When NbCrBa<sub>2</sub>S<sub>4</sub>O<sub>2</sub> (space group I4/mmm) is calculated with HISS (remark: not the ground state), the magnetic moment is 0.3 μB per atom. We ran vdW-DF-cx on BaSrCaFeSe6 (space group F-43m) and found that its magnetic moment is 0.3 μB per atom. When Au<sub>4</sub>Mn (space group C2/m) is calculated with r2SCAN+SOC (remark: not the ground state), the magnetic moment is 0.0 μB per atom. Measurements on Au4Mn (Ni4Mo type, I4/m) find a saturation moment per atom of 0.83 μB (extrapolated to 0 K). We ran r2SCAN on ordered Mn<sub>2</sub>RuAl<sub>0.5</sub>Ga<sub>2.5</sub> (space group I4mm) (remark: not the ground state) and found that its magnetic moment is 1.2 μB per atom. When cubic antiperovskite InMn<sub>3</sub>N is calculated with LDA, the magnetic moment is 0.6 μB per atom. As measured, InMn3N (Pm-3m) has a saturation moment per atom of 0.618 μB (perovskite, ferromagnetic, per Mn atom). We ran PBEsol+SOC on Al<sub>2</sub>Rh<sub>3</sub>Fe (space group P4/mmm) (uniaxially strained by -3% along [100]) and found that its magnetic moment is 0.7 μB per atom. We ran PBEsol+SOC on Ga<sub>2</sub>Mn<sub>2</sub>Ge (space group P-3m1) and found that its magnetic moment is 0.8 μB per atom. We ran HSE06 on VHfSi<sub>2</sub>O<sub>7</sub> (space group C2) (under 3 GPa pressure) and found that its magnetic moment is 0.3 μB per atom. When Fe<sub>2</sub>MgO<sub>3</sub> (space group C2/m) is calculated with HSE06 (remark: not the ground state; doubtful), the magnetic moment is 0.0 μB per atom. When GeCu<sub>2</sub>O<sub>4</sub> (space group Fddd) (+2% isotropic strain within the (110) plane) is calculated with AM05+U, the magnetic moment is 0.0 μB per atom. When AgCo<sub>2</sub>Ru (space group P3m1) (under 9 GPa pressure) is calculated with LDA, the magnetic moment is 0.7 μB per atom. We ran GAM on RhCo<sub>4</sub> (space group I4/m) and found that its magnetic moment is 1.7 μB per atom. We ran HSE06 on MnCoP4 (space group P2/m) and found that its magnetic moment is 0.2 μB per atom. When MnAuCsTe<sub>2</sub> (space group Cmme) (at the lattice parameters of CsAuHgTe<sub>2</sub>) is calculated with PBEsol, the magnetic moment is 1.0 μB per atom. When NiZn<sub>5</sub>O<sub>6</sub> (space group C2/m) (+4.5% shear, axes [100] and [010]) is calculated with M08-HX, the magnetic moment is 0.2 μB per atom. When Mn1 Na2 S4 Sn1 (space group I$\bar{4}$) (lattice parameters set to Na$_2$MnSnSe$_4$ values) is calculated with HSE06 (remark: doubtful: it relaxed to a cell whose proportions differ from the given one's by over 8%), the magnetic moment is 0.0 μB per atom. When Pb<sub>2</sub>Fe (space group I4/mcm) is calculated with LDA, the magnetic moment is 0.6 μB per atom. We ran HISS on Gd<sub>3</sub>As<sub>2</sub>Bi (space group P-3m1) and found that its magnetic moment is 3.5 μB per atom. We ran r2SCAN on HgMn4S2Te3 (space group R3m) (on the lattice of HgZn4S2Te3) and found that its magnetic moment is 2.0 μB per atom. When Co<sub>2</sub>SrO<sub>3</sub> (space group Cmmm) is calculated with HSE06 (remark: doubtful: the cell isn't fully relaxed), the magnetic moment is 1.0 μB per atom. When FeIr<sub>2</sub>Zr (space group P4/mmm) is calculated with LDA+SOC, the magnetic moment is 0.4 μB per atom. When B2 CoTi (space group Pm-3m) is calculated with r2SCAN+SOC, the magnetic moment is 0.4 μB per atom. We ran PBEsol+SOC on CoMoEuP<sub>2</sub> (space group I-4m2) (at the lattice parameters of EuFeCoP<sub>2</sub>) and found that its magnetic moment is 1.4 μB per atom. When α-Co (space group P6<sub>3</sub>/mmc) (uniaxially strained by -1% along [1-100]) is calculated with PBEsol+SOC, the magnetic moment is 1.6 μB per atom. As measured, unstrained Co (P63/mmc) has a saturation moment per atom of 1.72 μB (bulk).